Simulation summary

monoclinic Ga2O3, defect pair of a substitutional carbon impurity at the oxygen site and a substitutional zinc impurity at the gallium site, charge 0, spin 1/2, on the Ga site with 4 O at a mean 1.84 Å and the O site with 3 Ga at a mean 1.87 Å, about C1 symmetry, nucleus: O with 1 C at 1.46 Å and 2 Ga at 2.00 Å, 1.46 Å from the atom with the most spin
functional: r2SCAN on HSE06 geometries
¹⁷O quadrupolar coupling constant C_Q: -7.00 MHz
net unpaired spin inside the atomic Voronoi polyhedron: 0.061 electrons

monoclinic HfO2, substitutional silver impurity at the hafnium site, charge 0, spin 1/2, about C1 symmetry, nucleus: O with 2 Hf at 2.07 to 2.10 Å and 1 O at 2.36 Å, with the most spin
functional: r2SCAN on HSE06 geometries
¹⁷O quadrupolar coupling constant C_Q: -12.0 MHz
net unpaired spin inside the atomic Voronoi polyhedron: 0.719 electrons